First-principles data

crystal; case; theory; remark; polar displacement parallel to a averaged over hafnium sites [angstrom]; b component of the average Hf polar displacement [angstrom]; mean polar displacement Δ_Hf along c [angstrom]; point-charge polarization with formal ionic charges [μC/cm2]
8-formula-unit SrHfO3 perovskite supercell with 4 Ca substituted for Sr; single SQS, zero stress, space group Pm, pseudocubic axes a ≤ b ≤ c; r2SCAN+rVV10; "not checked against measurements; the perovskite cell's tilts and polarity may come from its cation order; includes local shifts around the defects"; 0.000; 0.007; 0.007; 2.0